r2SCAN molecular dynamics predicts that the O knock-on in silicon(IV) oxide (α-quartz structure, bonded to 2 Si, 180-atom cell at 0 K, kicked about 3° off the line of one of its bonds, towards that neighbour, 3° from pointing at a bonded neighbour, 71° from the c axis, on a line that passes 0.1 Å from the Si atom 1.6 Å ahead) (remark: this method missed its lab check in oxides; the pseudopotentials are a few % off in the closest collision; from the kinematics of one head-on collision with a free atom) has a threshold H ion energy for any lasting displacement damage of 220 eV, a threshold He ion energy for any lasting displacement damage of 76.7 eV, a threshold B ion energy for any lasting displacement damage of 51.0 eV, a threshold F ion energy for any lasting displacement damage of 49.5 eV, a threshold Ar ion energy for any lasting displacement damage of 60.1 eV and a threshold As ion energy for any lasting displacement damage of 84.7 eV.